First-principles data

| crystal | space group | case | functional | result |
|---|---|---|---|---|
| TlZnCl3 | C2/m | - | r²SCAN | formation energy from the elements -1.32 eV atom⁻¹ |
| La4AsTe3 | Cmmm | Cl(Te) (site 2 of 2), 1/12 substitution | GGA-PBEsol | substitution energy E_sub -0.14 eV |
| yttrium gallium antimonide YGa2Sb | P4/mmm | As(Sb), 1/8 substitution | r²SCAN | a-axis length 4.481 Å; lattice parameter c 4.323 Å; ⟨d⟩ from the doped site to its 12 NNs 3.071 Å; per-atom volume change ΔV/V0 -1.139 % |
| tungsten telluride W3Te4 | - | (10-11) slab, ~14 Å thick | GGA-PBEsol | work function φ 4.79 eV |